Computed values

Q: What does r2SCAN give for lattice diffusion of Zr in Cu (remark: this method missed its lab check)?
A: The migration energy of the Zr–vacancy pair on Cu sites is 0.70 eV.